First-principles data

AgBi8Sc7(BO3)16 (space group #2) by r2SCANh => calculated band gap 1.55 eV
Cs2CaH4 (space group I4/mmm) by G0W0 with spin-orbit coupling => calculated band gap 5.57 eV
Na2Mo3F20 (space group #147) by r2SCAN+U+rVV10 => calculated band gap 2.57 eV
Ba24AgN8F23 (space group #8) by r2SCANh => calculated band gap 1.88 eV